Computed values

Sc₃IrO [#221] by r2SCAN meta-GGA -> plasma frequency 4.62 eV, rms Fermi velocity 3.61 ×10⁵ m/s, resistivity times mean free path 8.75 ×10⁻¹⁶ Ω m²